Simulation summary

GLLB-SC predicts that RbO₃Cl (space group R3m) has a calculated Eg^dir of 8.192 eV.